Calculated properties

| Formula | Symmetry | Case | Method | Volume [Å³ per atom] |
|---|---|---|---|---|
| Mg$_{2}$AsP$_{7}$ | P1 | (001) plane strained biaxially by +1% | PBEsol0+SOC | 19.9 |
| Sc$_{2}$AlN | P6$_{3}$/mmc | - | HSE12s | 16.0 |
| Cd$_{3}$Zn$_{2}$Te$_{5}$ | Imm2 | - | DFT-PBEsol | 31.5 |
| InGaS2 | I4/mcm | - | DFT-HSE06 | 23.2 |